Calculated properties

| Compound | Symmetry | System | Theory | Remark | Result |
|---|---|---|---|---|---|
| Zn2GaAl | C2/m | - | rMS-RPBEl | - | average volume per atom 15.8 Å³ per atom |
| rhombohedral SrCu4P2 | R-3m, no. 166 | - | HSE12s | - | average volume per atom 16.1 Å³ per atom |
| CsKO2Cl | Cm | - | WC | doubtful: it includes the strain energy of another functional's geometry | E_form -1.26 eV atom⁻¹ |
| orthorhombic Hg3Se2Te | Pmm2, no. 25 | - | PBEsol | - | G_VRH 13.78 GPa; Young's modulus (Voigt–Reuss–Hill average) 37.72 GPa; Hill-averaged Poisson ratio 0.368; polycrystalline longitudinal sound velocity 2.872 km/s; transverse elastic wave velocity in the polycrystal 1.312 km/s; Debye temperature from elastic constants 140.6 K |
| monoclinic SnC2O4 | C2/c, no. 15 | - | M11 | - | computed lowest direct bandgap 9.147 eV |
| hexagonal Te2Se | P63mc, no. 186 | at 3 gigapascals | CHGNet 0.3.0+D3(BJ) (machine-learned potential) | - | lowest zone-centre optic mode frequency (negative when imaginary) -36.26 cm-1 |
| trigonal GaSnSe3 | P-31m, no. 162 | +0.75% equibiaxial strain in (0001) | rVV10 | without LO-TO splitting | highest Γ-point phonon frequency 212 cm-1 |
| monoclinic Al8P5Sb3 | Pm, no. 6 | under biaxial strain of +2.25% in the (010) plane, other dimensions fixed | HSE06 | - | lowest zone-centre optic mode frequency (negative when imaginary) 53.42 cm-1 |
| monoclinic AgBSe2 | Cc, no. 9 | - | PBEsol | - | compression modulus 26 GPa |
| rhombohedral WVTe4 | R3m, no. 160 | - | LDA | doubtful: it includes the strain energy of another functional's geometry | E_form -0.12 eV atom⁻¹ |
| rhombohedral ZrNBr | R-3m, no. 166 | - | G0W0+BSE | - | Eb (lowest direct exciton) 0.381 eV; refractive index at λ = 589 nm from the Bethe–Salpeter equation 2.572 |
| D019 Ni3In | - | +4.5% equibiaxial strain in (11-20) | r²SCAN | - | lowest zone-centre optic mode frequency (negative when imaginary) 77.65 cm-1 |
| orthorhombic BaMg2SeS2 | Immm, no. 71 | ε_[001] = +3%, uniaxial | r²SCAN | - | average volume per atom 24.6 Å³ per atom |
| cubic Y2AlAg | Fm-3m, no. 225 | - | PBEsol | - | average volume per atom 23.3 Å³ per atom |
| tetragonal NbIr | P4/mmm, no. 123 | under biaxial strain of +1.6% in the (110) plane, other dimensions fixed | vdW-DF-cx | - | electronic DOS in a window of about ±0.2 eV centered on the Fermi energy 0.863 states/eV per atom; Fermi-surface average of vF 5.948 10⁵ m/s; energy relative to the unstrained structure 14.70 meV/atom; mean in-plane stress σ∥ (positive = tensile) 9.131 GPa |
| TiGaSi | Cmcm | - | HSE06 | - | Debye temperature from elastic constants 563.9 K |